r2SCAN+rVV10 run on bare W(110) slab, reaction Hf(NMe2)4 → C8H23HfN4* + H* (by C-H scission; Hf(NMe2)4 = tetrakis(dimethylamido)hafnium) at a full inhibitor layer of iodoethane (bound by EtI → C2H4* + I* + ½ H2; 2.7 per nm²), less one molecule per cell,, 1.48 nm² of surface per supercell (remark: the inhibitors move aside, over an unknown barrier; the reference layer relaxed to a lower form) finished: Bader charge on the reacting W atom in the transition state = 0.25 e, Bader charge on the reacting C atom in the transition state = 0.07 e, Bader charge on the reacting H atom in the transition state = -0.15 e